First-principles data

[r²SCAN] Cd2 Hg1 Se5 Zn2 (No. 160), (11-20) surface, 8.3 Å film: γ_surf = 0.29 J/m²
[r²SCAN] Sc5RhIn4 (P4/mmm), (101) surface, 12.5 Å film: γ_surf = 1.44 J/m²
[HSE] Cu4 Rh1 Zn5 (No. 123), (110) surface, 4.2 Å film (remark: doubtful: it includes the strain energy of another functional's geometry): γ_surf = 1.23 J/m²
[HISS] Cu1 Ga2 Sc2 (No. 12), (010) surface, 8.2 Å film (remark: doubtful: it includes the strain energy of another functional's geometry): γ_surf = 1.71 J/m²
[LDA] scandium niobate (No. 15), (110) surface, 9.0 Å film (remark: doubtful: it includes the strain energy of another functional's geometry): γ_surf = 1.11 J/m²
[LDA] Al1 Au1 (No. 62), (100) surface, 6.2 Å film (remark: doubtful: it includes the strain energy of another functional's geometry): γ_surf = 1.36 J/m²
[LDA] Rh2In2Sn (P4/mbm), (100) surface, 10.6 Å film (remark: doubtful: it includes the strain energy of another functional's geometry): γ_surf = 1.46 J/m²
[r²SCAN] Au1 Cu4 (No. 71), (010) surface, 7.1 Å film: γ_surf = 1.53 J/m²; vs observed: Cu0.8Au0.2 (alloy): mean surface energy 1.16 J/m² (1123 K)
[r²SCAN] Zr2NiSi2 (C2/m), (010) surface, 3.9 Å film: γ_surf = 2.36 J/m²
[GGA-PBEsol] Mo3Co2NiSi3 (P3m1), (11-20) surface, 3.8 Å film: γ_surf = 2.05 J/m²
[r2SCAN+SOC] La1 Ru1 Sn3 (No. 107), (100) surface, 7.1 Å film: γ_surf = 0.98 J/m²
[HSE] Co1 P1 Rh1 (No. 129), (100) surface, 3.5 Å film (remark: doubtful: it includes the strain energy of another functional's geometry): γ_surf = 1.49 J/m²
[GGA-PBEsol] Ba1 In5 Ir2 (No. 71), (010) surface, 11.8 Å film: γ_surf = 0.90 J/m²
[optB88-vdW] Ca1 Cu3 (No. 166), (11-20) surface, 6.2 Å film: γ_surf = 1.37 J/m²
[GGA-PBEsol] BeHg2Te3 (Cmc21), (100) surface, 13.1 Å film: γ_surf = 0.16 J/m²
[HSE12s] ZrV2Ga4 (I4/mmm), (101) surface, 4.0 Å film (remark: doubtful: it includes the strain energy of another functional's geometry): γ_surf = 1.62 J/m²
[GGA-PBEsol] AuBi (P63/mmc), (10-10) surface, 11.9 Å film: γ_surf = 0.55 J/m²
[N12] Fe1 N2 Sr1 (No. 14), (110) surface, 8.8 Å film (remark: doubtful: it includes the strain energy of another functional's geometry): γ_surf = 0.85 J/m²
[GGA-PBEsol] Ga1 Ir2 W1 (No. 123), (110) surface, 6.0 Å film: γ_surf = 2.83 J/m²
[PET-MAD-S 1.6 (machine-learned potential)] Hf2 P1 Se1 (No. 160), (11-20) surface, 3.6 Å film: γ_surf = 1.31 J/m²
[GGA-PBEsol] Ga4NPAs2 (I-42m), (100) surface, 13.3 Å film: γ_surf = 1.17 J/m²
[mBEEF] Ti1 W3 (No. 225), (110) surface, 6.7 Å film (remark: doubtful: it includes the strain energy of another functional's geometry): γ_surf = 3.07 J/m²
[r2SCAN+D3(BJ)-ATM+SOC] Ge1 Sc5 Te4 (No. 87), (100) surface, 4.6 Å film (remark: doubtful: it includes the strain energy of another functional's geometry): γ_surf = 0.92 J/m²
[r²SCAN] Pt4Au5 (I4/mmm), (110) surface, 6.0 Å film: γ_surf = 1.77 J/m²
[MS-B86bl] InTeS (P21/c), (010) surface, 10.4 Å film (remark: doubtful: it includes the strain energy of another functional's geometry): γ_surf = 0.08 J/m²
[r²SCAN] aluminum arsenate (No. 4), (100) surface, 8.9 Å film (remark: doubtful: a missing or small moment may come from starting with too little spin, or none): γ_surf = 2.11 J/m²
[SevenNet-l3i5 (machine-learned potential)] F3 In1 Tl1 (No. 139), (100) surface, 8.6 Å film: γ_surf = 0.15 J/m²
[r²SCAN] ScZr4Ru5 (P4/mmm), (110) surface, 6.8 Å film: γ_surf = 2.41 J/m²
[rev-vdW-DF2] GaAlS3 (Pnma), (010) surface, 7.1 Å film (remark: doubtful: it includes the strain energy of another functional's geometry): γ_surf = 0.58 J/m²
[MS-PBEl] Mn1 N2 Ni1 (No. 122), (110) surface, 9.0 Å film (remark: doubtful: it includes the strain energy of another functional's geometry): γ_surf = 1.29 J/m²
[rev-vdW-DF2] Pd1 Sn2 Sr1 Zn1 (No. 129), (100) surface, 9.1 Å film (remark: doubtful: it includes the strain energy of another functional's geometry): γ_surf = 0.88 J/m²
[HSE] Cd1 Cu2 Ge1 Se1 Te3 (No. 8), (010) surface, 4.3 Å film: γ_surf = 0.32 J/m²